Compound; Case; Method; Restoring force on the HfF3 group at t = 10.26 fs [eV/Å]; Restoring force on the HfF3 group at t = 21.46 fs [eV/Å]; Restoring force on the HfF3 group at t = 33.05 fs [eV/Å]; Restoring force on the HfF3 group at t = 47.65 fs [eV/Å]; Restoring force on the HfF3 group at t = 61.62 fs [eV/Å]; Restoring force on the HfF3 group at t = 76.5 fs [eV/Å]
fluorine-modified reconstructed m-HfO2(001), with O replaced by 2 F (2.8 per 100 Å²); recoil ejection of HfF3 from the surface, single trajectory, E_recoil = 30.52 eV, HfF3 with its bridging ligands kicked collectively along the outward normal, 4 Hf–O + 3 F–Hf bonds to the surface, Hf depth 1.60 Å below the top atom, cell area 1.06 nm², 0 K; r²SCAN molecular dynamics; 8.44; 8.21; 5.95; 4.90; 5.19; 4.55